DFT results

* C$_{26}$H$_{26}$N$_{2}$O$_{3}$S (space group #1): r2SCAN+rVV10 mean Bader charge (C) 0.06 e, mean Bader charge (H) 0.08 e, mean Bader charge (O) -1.42 e, mean Bader charge (N) -1.31 e, mean Bader charge (S) 3.43 e